DFT results

AlN, gallium-lithium pair (Ga$_{Al}$–Li$_{Al}$), charge +1, spin 3/2, about Cs symmetry, nucleus: N with 3 Al at 1.89 to 1.92 Å and 1 Li at 2.09 Å, with the most spin, mean of 2 alike by PBEsol on HSE06 geometries -> isotropic ¹⁴N hyperfine coupling a 3.97 MHz, axial ¹⁴N hyperfine coupling b (A∥ = a + 2b) 8.01 MHz, quadrupole coupling eQVzz/h of ¹⁴N 3.66 MHz, net spin on the atom (in its Voronoi cell) 0.552 electrons